{"compound": "fluorinated α-Al2O3(0001), with 15.3 F per nm²", "system": "ligand transfer F* + BCl3 → Cl* + BFCl2, which hands Cl to a top Al atom (originally bonded to 3 O and 3 F), 1.37 nm² cell", "method": "r2SCAN+rVV10", "remark": "this method missed its lab check on barriers; a surface atom is also pulled from its site", "barrier height measured from the adsorbed state [eV]": 2.72, "transition-state energy relative to the separated reactants [eV]": 2.42, "reverse activation barrier relative to the adsorbed products [eV]": 0.63, "overall activation barrier including product desorption (maximum energy increase from any state to a subsequent one) [eV]": 2.72}
{"compound": "gas-phase silyl group transfer between RhCl(CO)₂ and SiH₄ producing Rh(SiH₃)(CO)₂ and HCl", "method": "ωB97X-D3(BJ)", "reacting Rh-Cl bond length in reactant 1 [Å]": 2.24, "Mayer bond order of the first reactant's reacting rhodium–chlorine bond": 0.84, "Hirshfeld partial charge on the Rh atom of the first reactant [e]": 0.27, "H–Si interatomic distance for the bond undergoing reaction in the second reactant [Å]": 1.48, "second-reactant Mayer bond order for the H–Si bond that undergoes reaction": 0.96}
{"compound": "alpha-cristobalite SiO₂ (101) surface, single silanol coverage 4.9 /nm²", "system": "reaction O-Hf(NEtMe)3* + N2H4 → O-Hf(NEtMe)2(NHNH2)* + HNEtMe (co-reactant's ligand exchange; following O-H* + Hf(NEtMe)4 → O-Hf(NEtMe)3* + HNEtMe; the grafted Hf is bonded to one O and one OH of the surface), A = 1.63 nm² per surface cell", "method": "rev-vdW-DF2//r2SCAN+rVV10", "remark": "not checked against measurements", "adsorption energy prior to reaction, negative for binding [eV]": -1.03, "reaction energy at the most stable site found, from separated reactants to separated products [eV]": -0.28}
{"compound": "reaction of adsorbed Zn(C₂H₅) with adsorbed RhCl₃ to form adsorbed Zn(C₂H₅)Cl and RhCl₂ on Rh(111)", "method": "optB88-vdW//rev-vdW-DF2", "remark": "the same calculation in rev-vdW-DF2 missed its lab check; only an estimate, as no saddle converged; a reactant or product has no intact minimum", "ΔE‡ from the separately adsorbed reactants [eV]": 0.00}
{"compound": "Ge-H bond breaking on germanium with H2O as the attacking species (Ge(GeH₃)₂F-H cluster, aq.)", "system": "+3 explicit H2O, pure H2O, associative", "method": "r2SCAN-D4/SMD//B3LYP-D4", "remark": "this method missed its lab check", "ΔG of the reactant complex vs. separated reactants (25 °C) [kJ/mol]": 20.4, "free energy ΔG of the reaction intermediate referenced to infinitely separated reactants (adduct, 25 °C) [kJ/mol]": 18.2, "free energy of the second transition state (Ge–H bond breaking with 4 hydrogen transfers) with respect to the isolated reactants at 25 °C [kJ/mol]": 112.7, "G_rel of the product complex (25 °C, reference: infinitely separated reactants) [kJ/mol]": -4.7}
{"compound": "O-site F in amorphous In-Ga mixed oxide ([In]:[Ga] = 1:2)", "system": "EF = EC, relative to ½F₂ and ½O₂, O site bonded in the pristine host to Ga at 1.93, 1.95 and 1.97 Å and In at 2.15 Å", "method": "HSE06", "remark": "a learned potential made the glass; not checked against measurements; one site in one model; may include the glass's own relaxation", "E_f (q = +1) [eV]": -0.78}
{"compound": "a-In–Ga–Zn–O with cation ratio In:Ga:Zn = 4:2:3", "system": "In atom (bonded to 5 O; 2.59 Å from the defect) at interstitial H (charge +1; as a hydroxyl; nearest metals Zn at 2.4 Å, In at 2.5 Å, Zn at 2.5 Å, In at 2.6 Å and In at 2.6 Å)", "method": "r2SCAN", "remark": "not checked against measurements; a learned potential made the glass; without the cell's charged background, about 0.2 eV higher per unit of positive charge; with the core hole its sign may differ", "initial-state In 1s core-level shift (CLS) from the mean In binding energy in the defect-free film [eV]": -0.09, "initial-state In 1s core-level binding energy shift relative to the same atom in the defect-free structure [eV]": 0.06}
{"compound": "a-InZnO (In:Zn = 5:1)", "system": "O atom (bonded to 4 In at 2.12 to 2.29 Å), quenched structure 1, no defects", "method": "r2SCAN", "remark": "such values missed their lab check; a learned potential made the glass", "¹⁷O QCC (C_Q) [MHz]": 2.13, "asymmetry parameter of the nuclear quadrupole interaction": 0.32}